Computed values

[PET-OMAD-S (machine-learned potential)] Y3PdZn3Si2 in P31m, neutral missing Zn atom (v_Zn), 27-atom supercell, elemental reference states: ΔE_f = 1.68 eV
[PBEsol] Zr2Ru3NiSi2Ge in Amm2: electronic density of states near the Fermi level (within about 0.4 eV) = 0.612 states/eV per atom, shear modulus (VRH average) = 70.53 GPa, Young's modulus (Voigt–Reuss–Hill average) = 189.8 GPa, maximum phonon frequency at Γ (simulation cell) = 426.9 cm⁻¹, Poisson's ratio (Hill) = 0.345, aggregate compressional wave velocity V_P = 5.977 km/s
[PBEsol] SrAuAg in Pnma, La substituting for Sr, 1 in 8: electronic density of states near the Fermi level (within about 0.4 eV) = 0.414 states/eV per atom
[HSE06] VNb4O12 in P1, Mo atom occupying a Nb lattice site (Mo_Nb) (site 2 of 4), substituted fraction x = 1/8: calculated largest gap near E_F = 2.176 eV, calculated HOMO-LUMO gap = 2.176 eV, M_tot per cell = 3 μB, maximum local spin moment = 1.579 μB
[PET-MAD-S 1.6 (machine-learned potential)] Y2Rh3Cu in R-3m, neutral missing Cu atom (v_Cu), 24-atom supercell, elemental reference states: ΔE_f = 2.05 eV
[LDA] InGaSSe in Pmn2_1: harmonic average of the effective mass of holes over crystal directions = 0.376 m_e
[HSE06] Hg2SiTe4(1 0 1) surface in I-42m, t_film = 16.7 Å: surface energy σ = 0.12 J m-2
[r2SCAN+rVV10] Pd2Sn4Sb in R-3m, Cu atom occupying a Pd lattice site (Cu_Pd), substituted fraction x = 1/8: ΔE_sub = 1.13 eV
[PBEsol] ScPd2Sn(10-10) surface in P6_3/mmc, t_film = 11.6 Å: calculated energy gap = 0.00 eV; vs measured: bulk ScPd2Sn (BiF3 type, Fm-3m): band gap 0 eV (a metal, no gap)
[HISS] BiTe2 in C2/m, atomically thin sheet, 1 ML: conduction band minimum below the vacuum level = 4.14 eV
[MS1] MgFeC2O6 in R-3: electronic density of states near the Fermi level (within about 0.4 eV) = 0.278 states/eV per atom, DOS spin polarization near E_F = -100 %, maximum local spin moment = 3.686 μB
[PET-OMAD-S (machine-learned potential)] SrIr2Ge2(1 0 0) surface in I4/mmm, t_film = 8.4 Å: surface energy σ = 1.45 J m-2
[SevenNet-0 (machine-learned potential)] Sr2Ga3 in Cmcm, neutral missing Sr atom (v_Sr) (7-fold site), 50-site supercell, μ_Sr at the Sr-rich limit: ΔE_f = 1.72 eV
[PBEsol] CaZn3Ge2(1 0 0) surface in C2/m, t_film = 7.2 Å: electronic density of states near the Fermi level (within about 0.2 eV) = 0.299 states/eV per atom
[MACE-MPA-0 (machine-learned potential)] Ag2CuAsO4 in P1, K atom occupying an Ag lattice site (K_Ag) (8-fold site), substituted fraction x = 1/10: ΔE_sub = -2.72 eV
[HSE06] Sr2ZnNAs(1 0 0) surface in P2_1/m, t_film = 19.5 Å: conduction band minimum below the vacuum level = 1.39 eV